Computed values

ZnCr2(SeO3)4 in Pc
functional: r2SCAN+U
CBM effective mass: 1.50 m₀

thallium(I) tetrachlorogallate (TlGaCl4) in Pnma
functional: hybrid DFT (HSE06)
calculated direct gap Eg^dir: 5.43 eV
calculated band gap in the presence of spin-orbit coupling: 5.18 eV
calculated SOC-corrected minimum direct gap: 5.18 eV